r2SCAN predicts that the 13 O atoms (those within 4 Å of the defect) at an O vacancy holding one H (charge +1; as H on metal; the missing O was bonded to 2 In and 1 Zn; nearest metals In at 2.1 Å, In at 2.1 Å, Zn at 2.3 Å, Ga at 2.9 Å and Zn at 3.1 Å) in non-crystalline InGaZnO4 (remark: not checked against measurements; a learned potential made the glass; the structure isn't a minimum in HSE06; without the cell's charged background, about 0.2 eV higher per unit of positive charge) has an average initial-state O 1s core-level binding energy shift relative to the same atoms in the defect-free structure of 0.18 eV.